Calculated properties

| compound | system | method | remark | lasting energy change (of the relaxed slab and whatever left it, at rest, over the untouched slab and the free projectile) [eV] |
|---|---|---|---|---|
| Cl/Si(111) with one Cl atop every surface Si atom | one impact of a neutral 50 eV Ar atom, perpendicular incidence, target point 0.1 Å from the highest Si, line 0.10 Å from Cl lying 2.1 Å above the top and 0.10 Å from Si lying at the top, substrate at 0 K | r²SCAN+rVV10 on r²SCAN geometries | not checked against measurements; the slab is thin for this impact; one trajectory, not a mean | 7.19 |